Q: What does transition-state theory on r2SCAN+rVV10 give for the reaction NiCp2 → Ni(C5H5)* + C5H5* (NiCp2 = bis(cyclopentadienyl)nickel) on bare (0001) face of ruthenium (cell footprint 1.01 nm², gas pressure set to 10 Pa) (remark: this method missed its lab check on sticking probabilities; a higher saddle may lie on the way; crowded by its periodic images; the adsorbed molecule has a nearly broken bond; the product can fall back, so it assumes a further step that takes 1 s; with estimated vibrations)?
A: The log10 of the net rate per site in s⁻¹ at 150 °C, ignoring competing reactions is 2.6, the log10 of the net rate per site in s⁻¹ at 250 °C, ignoring competing reactions is 1.9, the log10 of the net rate per site in s⁻¹ at 350 °C, ignoring competing reactions is 1.4 and the log10 of the net rate per site in s⁻¹ at 450 °C, ignoring competing reactions is 1.1.

Q: What does transition-state theory on r2SCAN+rVV10 give for the reaction O-H* + Ti(NMe2)4 → O-Ti(NMe2)3* + HNMe2 (Ti(NMe2)4 = tetrakis(dimethylamido)titanium) on methylated amorphous SiO<sub>2</sub> as a model for SiOCH, with 2.8 Si–CH<sub>3</sub> nm⁻² and 1.4 OH nm⁻² (cell footprint 1.45 nm², gas pressure set to 10 Pa) (remark: this method missed its lab check on sticking probabilities; an upper limit; no saddle was found; one patch of a glass that a learned potential made; the slab may have a lower form)?
A: The log10 of the net rate per site in s⁻¹ at 150 °C, ignoring competing reactions is 4.2, the log10 of the net rate per site in s⁻¹ at 250 °C, ignoring competing reactions is 4.2, the log10 of the net rate per site in s⁻¹ at 350 °C, ignoring competing reactions is 4.1 and the log10 of the net rate per site in s⁻¹ at 450 °C, ignoring competing reactions is 4.1.

Q: What does transition-state theory on optB88-vdW//r2SCAN+rVV10 give for the reaction [C5H7O2]* + Hf(NMe2)4 → NMe2* + [C5H7O2]Hf(NMe2)3 (Hf(NMe2)4 = tetrakis(dimethylamido)hafnium) at a full inhibitor layer of acetylacetone (enol) (bound by Hacac + NH2* → C5H7O2* + NH3; 3.4 per nm²), less one molecule per cell, on amorphous Si<sub>3</sub>N<sub>4</sub>, surface groups: 4.3 NH<sub>2</sub>/nm² + 4.3 NH/nm² (cell footprint 1.16 nm², gas pressure set to 10 Pa) (remark: not checked against measurements; from a constrained structure, not a true saddle; its edge-sharing tetrahedra may be unusually reactive; one patch of a glass that a learned potential made; the final products' energy is unknown; the slab has a lower form; with estimated vibrations)?
A: The log10 of the net rate per site in s⁻¹ at 150 °C, ignoring competing reactions is -40.5, the log10 of the net rate per site in s⁻¹ at 250 °C, ignoring competing reactions is -34.1 and the log10 of the net rate per site in s⁻¹ at 350 °C, ignoring competing reactions is -29.7.

Q: What does transition-state theory on rev-vdW-DF2//r2SCAN+rVV10 give for the reaction O-H* + Hf(NMe2)4 → O-Hf(NMe2)3* + HNMe2 (Hf(NMe2)4 = tetrakis(dimethylamido)hafnium) at a full inhibitor layer of trimethoxy(propyl)silane (bound by Si(nPr)(OMe)3 + H* → SiC5H13O2* + CH4O; 2.5 per nm²), less one molecule per cell, on OH-terminated amorphous HfO<sub>2</sub> (6.7 OH nm⁻²) (cell footprint 1.19 nm², gas pressure set to 10 Pa) (remark: not checked against measurements; from a constrained structure, not a true saddle; one patch of a glass that a learned potential made; the top may be a constrained point on the way into the layer; with estimated vibrations)?
A: The log10 of the net rate per site in s⁻¹ at 150 °C, ignoring competing reactions is -9.9, the log10 of the net rate per site in s⁻¹ at 250 °C, ignoring competing reactions is -9.5 and the log10 of the net rate per site in s⁻¹ at 350 °C, ignoring competing reactions is -9.2.

Q: What does transition-state theory on rev-vdW-DF2//r2SCAN+rVV10 give for the reaction WCl5 → WCl4* + Cl* at a full inhibitor layer of acetic acid (bound by AcOH → C2H3O2* + ½ H2; 7.4 per nm²) on bare (110) face of tungsten (cell footprint 1.48 nm², gas pressure set to 10 Pa) (remark: not checked against measurements; from a constrained structure, not a true saddle; the adsorbed precursor is ionized, so this holds only at about one per cell; the final products' energy is unknown; with estimated vibrations)?
A: The log10 of the net rate per site in s⁻¹ at 250 °C, ignoring competing reactions is -43.5, the log10 of the net rate per site in s⁻¹ at 400 °C, ignoring competing reactions is -34.0 and the log10 of the net rate per site in s⁻¹ at 550 °C, ignoring competing reactions is -27.8.

Task: estimate the transition-state theory on ωB97M-V//r2SCAN+rVV10 result for the reaction [C8H17S]* + Mo(CO)6 → [C8H17S]Mo(CO)5* + CO at a full inhibitor layer of 1-octanethiol (bound by OctSH + OH* → C8H17S* + H2O; 4.5 per nm²) on OH-terminated amorphous Al<sub>2</sub>O<sub>3</sub> (7.2 OH nm⁻²) (cell footprint 1.11 nm², gas pressure set to 10 Pa) (remark: not checked against measurements; a higher saddle may lie on the way; an unconfirmed saddle; one patch of a glass that a learned potential made; the separated products may be too high; the slab has a lower form; with estimated vibrations).
Answer: log10 of the net rate per site in s⁻¹ at 150 °C, ignoring competing reactions -25.3, log10 of the net rate per site in s⁻¹ at 250 °C, ignoring competing reactions -20.5 and log10 of the net rate per site in s⁻¹ at 350 °C, ignoring competing reactions -17.2

Q: What does transition-state theory on rev-vdW-DF2//r2SCAN+rVV10 give for the reaction [C8H20NSi]* + HfCl4 → Cl* + [C8H20NSi]HfCl3* at a full inhibitor layer of butyl(dimethylamino)dimethylsilane (bound by SiMe2(nBu)(NMe2) → SiC8H20N* + ½ H2; 1.3 per nm²) on bare Cu(111) (1.48 nm² cell, gas at 10 Pa) (remark: not checked against measurements; the product can fall back, so it assumes a further step that takes 1 s; with estimated vibrations)?
A: The log10 of the net rate per site in s⁻¹ at 150 °C, ignoring competing reactions is -17.8, the log10 of the net rate per site in s⁻¹ at 250 °C, ignoring competing reactions is -16.7 and the log10 of the net rate per site in s⁻¹ at 350 °C, ignoring competing reactions is -16.0.